Calculated properties

Formula & Space group & Theory & Result & observed \\
\hline
HgLuPt & P63/mmc & r²SCAN & formation energy -0.76 eV/atom & - \\
Fe2NaO6Y & P21/m & r2SCAN+U & largest local moment 3.62 μ_B; magnetization 0.88 T; Fermi-level spin polarization magnitude 100 %; lowest energy among non-FM spin configurations, referenced to FM 15 meV per magnetic atom & - \\
matlockite-type BaBrF & P4/nmm & r2SCAN+rVV10 & formation energy -3.48 eV/atom & - \\
F3ORu & Immm & r2SCAN+rVV10 & formation energy -1.64 eV/atom & - \\
YSF & P63/mmc & GGA-PBE & formation energy -2.98 eV/atom & - \\
AcC9 & P-3m1 & r2SCAN+rVV10 & magnetization M 0.00 μ_B/atom & - \\
Br2Sr & Pnma & r2SCAN+rVV10 & ρ 3.68 g/cm³; cohesive energy per atom 4.00 eV/atom & Br2Sr (P4/n): density 4.22 g/cm³ (288 to 298 K), cohesive energy 263.6 kcal/mol, or 3.81 eV per atom \\
HNbO3Sr2 & Immm & r2SCAN linear response, Monte Carlo & Néel temperature from linear-response theory 351 K & - \\
BeNSY & P63mc & r2SCAN+rVV10 & ρ 3.92 g/cm³; decomposition energy ΔEd (compound minus competing phases) 187 meV per atom; cohesive energy per atom 5.72 eV/atom & - \\
ZrVAs & I4/mmm & GGA-PBE & volume per atom 16.8 A^3/atom & - \\
rhombohedral GaLaO3 & - & r²SCAN & formation energy -2.96 eV/atom & - \\
BaCoOS & Cmcm & r2SCAN linear response & magnon bandwidth from linear-response theory 81 meV; linear-response Curie–Weiss temperature ΘCW -430 K; magnon velocity from linear response 33.4 km/s & - \\
LiMnFeO3 & C222 & PBE+U & volume per atom 12.2 A^3/atom & - \\
BaCdPb & P63/mmc & r²SCAN & volume per atom 35.8 A^3/atom & - \\
CaMnN3Sr & Cc & a test of r2SCAN's magnetic order (no splitting calculated) & average altermagnetic spin splitting (HSE06) 0.000 eV & - \\
CaCs2Po4Sn & I-42m & r2SCAN+rVV10 & volume per atom 42.7 A^3/atom & - \\